{"formula": "Ga6La4O15", "sg": "Ima2, no. 46", "xc": "HSE", "computed least direct gap [eV]": 4.73, "computed band gap with spin-orbit coupling [eV]": 4.72}
{"formula": "SnIn2ZnO6", "sg": "R3, no. 146", "xc": "r2SCAN+rVV10", "change of the mean refractive index with pressure [10⁻³ per GPa]": -3.86, "largest stress-optic coefficient [per TPa]": 4.31, "largest acousto-optic figure of merit for longitudinal sound [10⁻¹⁵ s³/kg]": 3.25, "largest Brillouin figure n⁷p²/ρv [10⁻⁹ m² s/kg]": 114.8}
{"formula": "Heusler-type Mn3Si", "xc": "r²SCAN", "net moment [μB per atom]": 0.25}
{"formula": "Zr3Sb", "sg": "I-4", "xc": "r²SCAN", "net moment [μB per atom]": 0.00}